Simulation summary

formula; space group; system; functional; remark; result
GeBiSbSe4; -; neutral Bi-on-Sb antisite in a sheet, 28-atom cell; r2SCAN; -; "computed maximum bandgap in the neighbourhood of the Fermi energy 0.207 eV; computed HOMO-LUMO gap 0.207 eV"
AsPRu₂; Pmc2₁; -; SevenNet-l3i5 (machine-learned potential); -; "GH 41.29 GPa; isotropic Young's modulus in the Voigt–Reuss–Hill (VRH) scheme 113.0 GPa"
B2 BrCs; -; tellurium replacing bromine, 1 in 16; PBE+D3; -; "total magnetic moment per cell 1 μ_B; maximum local spin moment 0.329 μ_B"
Se₄TiZr; P2/m; -; PBE+D2; doubtful: it includes the strain energy of another functional's geometry; formation energy -1.19 eV atom⁻¹